CsLi2RbSe4Ti in P2, No. 3 by r2SCAN+D3(BJ) → formation energy -1.50 eV per atom